Simulation summary

| Formula | Theory | Remark | Energy change on adsorbing a free atom at the step's foot (negative if bound) [eV] |
|---|---|---|---|
| lone copper adatom at a B step on Cu(111) whose edge has antimony in every second site | r2SCAN+rVV10 | this method missed its lab check on metal adatoms; the adatom is metastable, as it's lower once it enters or rearranges the surface; the added element's arrangement is assumed | -3.618 |